{"compound": "IrGe", "space_group": "Pnma", "system": "(001) surface, 6.3 Å film", "method": "rev-vdW-DF2", "remark": "doubtful: the average over energy may be far from the value at the Fermi level itself, and can even change the other way", "density of states within about 0.2 eV of the Fermi level [states/eV per atom]": 0.477}
{"compound": "Se", "space_group": "P3121", "system": "I substituting for Se, under -1% of biaxial strain in the (0001) plane, 1 in 27", "method": "DFT-PBE", "remark": "doubtful: it includes the strain energy of another functional's geometry", "substitution energy [eV]": 0.5}
{"compound": "Mg2SnSiN4", "space_group": "I-4, No. 82", "system": "Ge(Sn) defect, 1 in 4", "method": "DFT-PBEsol", "calculated widest gap near the Fermi level [eV]": 2.308, "calculated gap between filled and empty levels [eV]": 2.308}
{"compound": "orthorhombic SnF2(0 0 1)", "system": "8.2 Å film", "method": "HSE06@PBE", "remark": "doubtful: the cells may differ in a second way, such as a distortion that only some of them made, so their differences needn't come from the stated change", "calculated band gap [eV]": 4.6}
{"compound": "CaSrF4(11-20)", "space_group": "R-3m, No. 166", "system": "4.0 Å film", "method": "DFT-PBEsol", "mean distance to the nearest neighbour [Å]": 2.271, "distance between the film's outermost nuclei [Å]": 2.187, "shortest distance between two atoms [Å]": 2.229}
{"compound": "tetragonal SnP(1 1 0)", "system": "8.1 Å film", "method": "DFT-PBEsol", "surface energy [J/m²]": 0.6}
{"compound": "RbBF4", "space_group": "Cmcm, No. 63", "system": "V(F) (q = 0) defect (site 2 of 2), 36-atom cell", "method": "DFT-PBEsol", "calculated widest gap near the Fermi level [eV]": 5.153, "calculated gap between filled and empty levels [eV]": 1.510}
{"compound": "Mn2ZnS3(0 0 1)", "space_group": "Immm, No. 71", "system": "21.4 Å film", "method": "HSE03", "remark": "not the ground state", "largest spin moment on one atom [μB]": 4.366}
{"compound": "In2AlGaP4(0 1 0)", "space_group": "Cm, No. 8", "system": "10.1 Å film", "method": "PBE0@PBE", "calculated band gap [eV]": 2.4, "lab value": "bulk Al0.25Ga0.25In0.5P (alloy, F-43m): band gap 2.25 eV (disordered alloy, at direct-indirect crossover composition)"}
{"compound": "Ga2TeSe", "space_group": "P-3m1, No. 164", "system": "freestanding sheet, 2 layers", "method": "r2SCAN+D3(BJ)", "ionization energy [eV]": 5.6}
{"compound": "SnGeO4", "space_group": "Pmn2_1, No. 31", "system": "V(Sn) (q = 0) defect, 24-atom cell", "method": "DFT (LDA)", "net spin moment of the cell [μB]": 4.001, "largest spin moment on one atom [μB]": 0.545}
{"compound": "MgCdZn2O4", "space_group": "Pmm2, No. 25", "system": "In(Cd) defect, under -3% of biaxial strain in the (100) plane ({100} on the underlying tetragonal axes), 1 in 4", "method": "r2SCAN+rVV10", "remark": "doubtful: it includes the strain energy of another functional's geometry", "substitution energy [eV]": -0.5}
{"compound": "Lu2AlGaB8", "space_group": "Amm2, No. 38", "method": "DFT-PBEsol", "formation energy [eV per atom]": -0.4}
{"compound": "La2BiO2", "space_group": "I4/mmm", "method": "SCAN", "density of states within about 0.4 eV of the Fermi level [states/eV per atom]": 0.156}
{"compound": "zinc-blende SiGe", "space_group": "F-43m, No. 216", "method": "MACE-MPA-0 (machine-learned potential)", "volume [Å³ per atom]": 22}
{"compound": "Pt2GeSi(0 1 0)", "space_group": "Pmc2_1, No. 26", "system": "12.2 Å film", "method": "DFT-PBEsol", "remark": "doubtful: it includes the strain energy of another functional's geometry", "surface energy [J/m²]": 2.0}
{"compound": "WGeSi", "space_group": "Amm2", "system": "In substituting for Ge (next to 5 Ge and 5 W), 1 in 8", "method": "PW91", "density of states within about 0.4 eV of the Fermi level [states/eV per atom]": 0.235}
{"compound": "WMo2(1 1 0)", "space_group": "I4/mmm, No. 139", "system": "11.1 Å film", "method": "EAM (force field)", "surface energy [J/m²]": 2.3}
{"compound": "PtPdSi2", "space_group": "Pmc21", "method": "PET-OMat-S (machine-learned potential)", "bulk modulus [GPa]": 159}
{"compound": "BiSbSe2Te", "system": "I(Se) defect (next to 1 Bi and 2 Sb) in a sheet, 1 in 8", "method": "DFT (LDA)", "remark": "doubtful", "work function [eV]": 4.8}
{"compound": "CoPtSi2(0 0 1)", "space_group": "P2_1, No. 4", "system": "14.1 Å film", "method": "DFT-PBEsol", "density of states within about 0.2 eV of the Fermi level [states/eV per atom]": 0.343}
{"compound": "rhombohedral NaNbO3(11-20)", "space_group": "R3c, No. 161", "system": "5.4 Å film", "method": "DFT-PBEsol", "remark": "doubtful: it includes the strain energy of another functional's geometry", "surface energy [J/m²]": 0.9}
{"compound": "ReSTe", "space_group": "I-4m2, No. 119", "method": "DFT-PBEsol", "calculated gap between filled and empty levels [eV]": 0.025}
{"compound": "L12 TiPt3(1 1 1)", "system": "9.0 Å film", "method": "DFT-PBE", "remark": "doubtful: it includes the strain energy of another functional's geometry", "surface energy [J/m²]": 1.6}